{"compound": "gas-phase ion-pair formation e⁻ + HfMeF2 → HfF2⁺ + CH3⁻ + e⁻", "method": "PBE0-D3(BJ)//ωB97X-D3(BJ)", "remark": "not checked against measurements", "thermodynamic threshold (T = 0 K) [eV]": 10.76}
{"compound": "slab model of the antipolar orthorhombic Pbca ZrO2 (010) surface (free-standing, 6 cation layers)", "system": "both surfaces with 2 × (2 F in place of one O) per 51 Å² cell each, indexed to a 10.1 Å × 5.3 Å × 5.1 Å cell", "method": "one-shot HSE06 on r2SCAN+rVV10 orbitals and geometries", "remark": "not checked against measurements", "surface energy σ (mean of both faces, relative to the crystal and free HF and H2O at 0 K) [J/m²]": -0.14, "formation energy relative to bulk monoclinic P21/c and gas-phase HF and H2O at 0 K [meV per cation]": 17.7, "total energy of the corresponding bulk phase relative to the bulk m-phase (P21/c) [meV per cation]": 54.5, "formation energy of the F-substituted slab from the clean slab and HF with loss of H2O, per O replaced by 2 F (negative if favourable) [eV]": -2.690, "ionisation potential shift relative to the clean slab (measured from the bulk valence band maximum, averaged over the two faces) [eV]": -0.61}
{"compound": "adsorbate-free α-Al2O3(0001)", "system": "reaction Al* + iPrOH(g) → Al(OiPr)* + H* (on O) at a top Al atom (originally bonded to 3 O), cell area 1.37 nm²", "method": "ωB97M-V//r2SCAN+rVV10", "remark": "not checked against measurements", "energy of reaction for ligand uptake [eV]": -1.87}
{"compound": "diamond cubic Si", "system": "vacancy–carbon complex (VSi–CSi), charge -1, spin 1/2, about Cs symmetry, nucleus: C with 3 Si at 1.86 Å, part of the defect, 4.35 Å from the atom with the most spin", "method": "hybrid DFT (HSE06)", "¹³C Fermi contact term a [MHz]": 4.36, "dipolar ¹³C hyperfine coupling constant T (A∥ = a_iso + 2T) [MHz]": 1.88, "Voronoi atomic spin population ρ [electrons]": 0.019, "s-orbital spin population in the atom's PAW sphere [electrons]": 0.001, "PAW-sphere p spin population of the atom [electrons]": 0.010}